DFT (PBEsol) run on MgSrO2 in P4/mmm, no. 123 finished: mean atomic volume = 13.8 Å^3/atom
DFT (PBEsol) run on ordered Zn0.75Hg0.25Te in P-43m, no. 215 finished: mean atomic volume = 29.5 Å^3/atom